Calculated properties

We ran PBEsol ΔSCF on r2SCAN+rVV10 geometries on a surface In atom (bonded to 5 O, and to 2 O of the adsorbate; 1.5 Å below the adsorbate-free surface's top heavy atom) beside reacted hexafluoroacetylacetone (enol) (split into C5HF6O2 (on In) and H (on O)) on fluorinated bixbyite In$_2$O$_3$(111) at a bridging F coverage of 3.4 nm⁻² (coverage 0.56 per nm²) (remark: its lab check passed, but had no case like this; other products may be lower) and found that its binding energy offset of the indium 3d5/2 photoemission peak from the substrate's own peak is 0.67 eV.
We ran HSE06 ΔSCF on r2SCAN+rVV10 geometries on an In atom (bonded to 3 C, and to O of the surface) of intact adsorbed InMe3 on amorphous HfO2 with 6.7 F per nm² (coverage 0.84 per nm²) (remark: not checked against measurements; one small patch, and a learned potential made the glass; the surface is metastable, as it has a lower form) and found that its In 3d5/2 chemical shift with respect to In bonded to 3 C in trimethylindium (TMI) vapor is -0.49 eV.